{"formula": "clean TiN(100) surface", "case": "surface Ti atom (bonded to 5 N, and to S of the adsorbate; level with the adsorbate-free surface's top heavy atom; one of 2 alike) beside reacted SF4 (split into FS (on Ti) and 3 × F (on Ti)), areal coverage of 0.86 per square nanometer", "xc": "r²SCAN+rVV10", "remark": "other products may be lower", "length of the shortest titanium–nitrogen bond [Å]": 2.08, "d_max(Ti–N) [Å]": 2.15, "distance from surface Ti to the bonded S atom of the adsorbate [Å]": 2.57}